Calculated properties

tetragonal intermetallic Co<sub>4</sub>Pt<sub>5</sub>Zn (space group P4/mmm), (110) facet, 5.7 Å film by r²SCAN+rVV10 -> net magnetic moment 1.0 μB per atom
intermetallic Ti<sub>2</sub>VSn, (110) slab, about 12 Å thick (on the ordered crystal's own axes), with Si for the outermost Sn by BEEF-vdW (remark: doubtful: the cells may be in different spin or electronic states, so their differences needn't come from the stated change) -> net magnetic moment 0.3 μB per atom